| Crystal | Space group | System | Functional | Mean atomic volume [Å3/atom] |
|---|---|---|---|---|
| cubic Ag2 Mg1 Sc1 | Fm3̄m | - | DFT-LDA | 17.7 |
| monoclinic Pt1 S3 Se3 Sn2 | Cm | biaxially strained by +2.4% in the (001) plane | r²SCAN+rVV10 | 23.6 |